{"formula": "PbBa2F6", "sg": "Immm", "xc": "DFT-r2SCAN", "calculated smallest direct gap [eV]": 5.760}
{"formula": "ZrTiNbN3", "sg": "P3m1", "xc": "DFT-r2SCAN", "calculated band gap [eV]": 0.00}
{"formula": "Ti2C (dititanium carbide)", "sg": "P-31m", "xc": "PET-OMat-S (machine-learned potential)", "energy of formation [eV per atom]": -0.63}
{"formula": "Bi2STeF2", "sg": "P3m1", "xc": "optPBE-vdW", "elastic constant C33 [GPa]": 34.89, "elastic constant C44 [GPa]": 6.61, "Poisson's ratio (Hill average)": 0.347}
{"formula": "AlAgNiZr", "sg": "P-6m2", "xc": "DFT-PBEsol", "bulk modulus [GPa]": 141}
{"formula": "SiC2N4", "sg": "Pn-3m", "xc": "DFT-HSE06", "lowest optical phonon at the zone centre (negative if imaginary) [cm⁻¹]": -46.27}
{"formula": "B6P2AsSb3", "sg": "P3m1", "xc": "HISS+SOC", "mean electron mass [electron masses]": 0.35}
{"formula": "NiLi", "sg": "R-3m", "case": "lattice fixed to that of MgNi", "xc": "DFT-PBEsol", "resistivity times mean free path, ρλ (in the basal plane) [10⁻¹⁶ Ω m²]": 10.57, "resistivity times mean free path, ρλ (along c) [10⁻¹⁶ Ω m²]": 170.1}
{"formula": "wurtzite gallium(III) phosphide", "sg": "P63mc", "case": "(11-20) in-plane biaxial strain of +3%, no out-of-plane cell relaxation", "xc": "rMS-RPBEl", "remark": "doubtful: the cell may not be fully relaxed", "energy relative to the unstrained cell [meV/atom]": 25.20, "mean in-plane stress, positive in tension [GPa]": 5.574}
{"formula": "Hg2Cd2SeTe3", "sg": "R3m", "xc": "PET-OMAD-S (machine-learned potential)", "volume [Å³ per atom]": 33.0}
{"formula": "In2Al2PSb3", "sg": "P-4m2", "xc": "DFT-r2SCAN", "transverse speed of sound in a polycrystal [km/s]": 2.519, "elastic Debye temperature [K]": 269.0}
{"formula": "TiSn2S3Se3", "sg": "R3", "xc": "r2SCAN+D3(BJ)", "lowest optical phonon at the zone centre (negative if imaginary) [cm⁻¹]": 61.52}
{"formula": "NbZnLaCaO6", "sg": "P1", "xc": "DFT-PBEsol", "energy of formation [eV per atom]": -2.81}
{"formula": "Zr2P2O", "sg": "C2/m", "case": "-3% isotropic strain within the (100) plane", "xc": "vdW-DF-cx", "remark": "doubtful: the result may owe much to the strain of another method's geometry", "density of states within about 0.2 eV of the Fermi level [states/eV per atom]": 0.171}
{"formula": "Ag2BeGeSe4", "sg": "I-4", "xc": "HISS+SOC", "volume [Å³ per atom]": 22.9}
{"formula": "SnMnAg2S4", "sg": "I-42m", "xc": "DFT-r2SCAN", "net moment [μB per atom]": 0.00}